Calculated properties

Q: What does PBE give for NbO₄Zr [P-4m2]?
A: The ρ is 6.165 g cm⁻³, the mean distance to the closest neighbouring atom is 2.059 Å, the a-axis length is 3.593 Å and the c-axis length is 5.176 Å.

Q: What does GFN1-xTB (tight binding) give for SiGe [I-4m2]?
A: The volume per atom is 23.1 Å³ per atom.

In the lab, FeTe2 (Pnnm) shows a band gap of 0.92 eV (thermal gap).
Q: What does r2SCAN give for marcasite FeTe2 [Pnnm]?
A: The theoretical band gap E_g is 0.40 eV.

Q: What does WC give for rock-salt BaTe (ε_[001] = +3.6%, uniaxial)?
A: The theoretical band gap E_g is 1.49 eV.